First-principles data

free-standing (100) slab of polar orthorhombic (Pca21) Hf0.5Zr0.5O2 with 6 cation layers, polar axis c, Hf and Zr in alternate planes, 1×2 cell, bare, doped with 1 Si for Hf per 51 Å² cell, dopants in the second cation layer at the face with the lower vacuum level before doping | r2SCAN on r2SCAN+rVV10 geometries (remark: not checked against measurements; the doped film is only metastable) | energy to dissolve Si, consuming low cristobalite and producing monoclinic HfO2 0.331 eV per Si | vacuum-level offset relative to its undoped value (high-E_vac face minus low-E_vac face, labelled prior to doping) -0.07 eV
bare (110) face of tungsten, reaction SiH2(NEt2)2 → SiH2(NEt2)* + NEt2* (SiH2(NEt2)2 = bis(diethylamino)silane), 1.13 nm² cell | optB88-vdW//r2SCAN+rVV10 (remark: r2SCAN+rVV10 missed its lab check on barriers; crowded by its periodic images) | ETS − EIS, with the adsorbed state as initial state (IS) 0.39 eV | apparent barrier (transition state vs. separated reactants) -3.02 eV
amorphous Si36F8O68 representing fluorosilicate glass (SiOF) with 7 at.% F, one Ne atom, at one cell's lowest site, centred 2.93 Å from the nearest atom of the undisturbed glass, closest contact Ne to O 2.94 Å | r2SCAN+rVV10 (remark: not checked against measurements; the glass is a bond-switching model) | solution energy (relative to the free gas, negative if bound) -0.16 eV | E_sol(with ZPE) − E_sol(without ZPE) 0.01 eV
bare Ru(0001), tetrakis(tert-butoxo)hafnium adsorbed on a full inhibitor layer of butanethiol (bound by BuSH → C4H9S* + ½ H2; 5.7 per nm²), 1.57 nm² cell | transition-state theory on optB88-vdW//r2SCAN+rVV10 (remark: not checked against measurements; with estimated vibrations) | base-10 logarithm of the rate constant for desorption of the intact molecule in s⁻¹ at 150 °C 9.3 | base-10 logarithm of the rate constant for desorption of the intact molecule in s⁻¹ at 250 °C 11.5 | base-10 logarithm of the rate constant for desorption of the intact molecule in s⁻¹ at 350 °C 13.0
a-HfO2 with OH coverage of 6.7 nm⁻², surface Hf atom (bonded to 6 O, and to N of the adsorbate; 3.2 Å below the adsorbate-free surface's top heavy atom) beside intact adsorbed trimethyl(pyrrolidino)silane, coverage 0.84 per nm² | HSE06 ΔSCF on r2SCAN+rVV10 geometries (remark: its lab check passed, but had no case like this; one small patch, and a learned potential made the glass; less sure for a transition metal in a compound) | binding energy offset of the hafnium 4f7/2 photoemission peak from the substrate's own peak 0.32 eV
vanadium in Im-3m, #229, diffusion of interstitial N, under 1 bar of N2, as if the solution stayed dilute and no compound formed | PBEsol + harmonic transition-state theory on rescaled r2SCAN geometries and vibrations (remark: the same calculation in r2SCAN missed its lab check on diffusivities; run without spin, though r2SCAN would give the crystal moments; beyond the dilute limit, so only a formal value) | log₁₀ of the permeability Φ (atoms m⁻¹ s⁻¹) at 100 °C 41.2 | log₁₀ of the permeability Φ (atoms m⁻¹ s⁻¹) at 400 °C 30.9 | log₁₀ of the permeability Φ (atoms m⁻¹ s⁻¹) at 800 °C 26.2
an isolated pair of neutral Kr and Au atoms, lowest electronic state found, relative to the separate atoms | scalar-relativistic CCSD(T) (remark: not checked against measurements) | E_int at R = 1.1 Å 152.5 eV | E_int at R = 1.2 Å 98.00 eV | E_int at R = 1.3 Å 63.80 eV | E_int at R = 1.4 Å 41.82 eV | E_int at R = 1.5 Å 27.47 eV | E_int at R = 1.6 Å 18.02 eV
zinc-blende Ge0.5Si0.5, Re_Si, ordered model, charge -1, no free-carrier scattering, 1e20 defects/cm³ | r2SCAN + T-matrix and Boltzmann transport (remark: this method missed its lab check on dopants that give free carriers; the real, disordered material conducts heat much less well) | mode-averaged phonon scattering rate at 0.5 THz due solely to defect-induced mass disorder 0.049 ns⁻¹ | mode-averaged phonon scattering rate at 1 THz due solely to defect-induced mass disorder 1.1 ns⁻¹ | mode-averaged phonon scattering rate at 1.5 THz due solely to defect-induced mass disorder 11 ns⁻¹ | mode-averaged phonon scattering rate at 2 THz due solely to defect-induced mass disorder 150 ns⁻¹ | mode-averaged phonon scattering rate at 3 THz due solely to defect-induced mass disorder 56 ns⁻¹ | mode-averaged phonon scattering rate at 4 THz due solely to defect-induced mass disorder 37 ns⁻¹
ordered Hf0.5Zr0.5O2 in Pc, #7, polar orthorhombic phase, Hf and Zr in alternate (001) planes | r²SCAN | maximum phonon frequency (144-site supercell, no LO-TO splitting) 784 cm⁻¹
polar o-HfO2 co-doped on the cation sublattice with Sc (12.5%) and Nb (12.5%), stress-free, one quasi-random Hf24Sc4Nb4O64 cell | r2SCAN+rVV10 (remark: not checked against measurements) | a lattice parameter 5.217 Å | lattice constant b 4.993 Å | lattice parameter c 5.027 Å
NaAuSn in Pnma, r2SCAN structure, axes b < a < c | r²SCAN | Sharvin conductance per unit area through the (001) plane 0.300 ×10¹⁵ S/m² | Sharvin conductance per unit area through the (100) plane 0.230 ×10¹⁵ S/m² | Sharvin conductance per unit area through the (010) plane 0.349 ×10¹⁵ S/m² | Sharvin conductance per unit area through the (110) plane 0.317 ×10¹⁵ S/m² | Sharvin conductance per unit area through the (101) plane 0.280 ×10¹⁵ S/m² | Sharvin conductance per unit area through the (011) plane 0.341 ×10¹⁵ S/m²
alpha-quartz SiO2 in P3221, C on Si's site, net spin 1 μB at charge -1 and 0 μB at charge -2 | DD-r2SCAN (remark: it has rearranged away from the named sites; one charge is never the lowest (negative U); the same atoms are lower as another defect; such values missed their lab check) | luminescence band width at 0 K for capture of a hole by the defect with charge -2 0.79 eV